| Crystal | Theory | Remark | ΔE(terrace → step foot) [eV] |
|---|---|---|---|
| Mn monomer at a close-packed step on Ir(100) | DFT (PBEsol) | - | -0.349 |
| isolated Ir adatom at the A-type step (square microfacet) of Hf(0001) | r2SCAN+rVV10 | the slab's magnetism may be an artefact | -1.016 |
| a single Pt adatom at an A step (with a square microfacet) of Pd(111) | RPBE | the adatom is metastable, as it's lower once it enters or rearranges the surface; the slab's magnetism may be an artefact | -0.857 |
| Pt monomer at a close-packed step on Ag(100) | RPBE | the adatom is metastable, as it's lower once it enters or rearranges the surface | -0.262 |